Compound; Case; Functional; Remark; Isotropic hyperfine parameter a for ²⁷Al [MHz]; ²⁷Al anisotropic hyperfine constant b (A∥ = a + 2b) [MHz]
sapphire (Al2O3); C-on-Al substitution, charge +2, spin 1/2, about C1 symmetry, nucleus: Al with 6 O at 1.83 to 1.97 Å, 1.86 Å from the atom with the most spin; r²SCAN on HSE06 geometries; the isotropic part lacks core polarization; -23.5; 0.88
AlN; P-on-N substitution, charge +1, spin 1/2, about C3v symmetry, nucleus: Al with 3 N at 1.85 to 1.88 Å and 1 P at 2.22 Å, 2.22 Å from the atom with the most spin, mean of 3 alike; DD-PBE0 on HSE06 geometries; the isotropic part lacks core polarization; -12.2; 1.56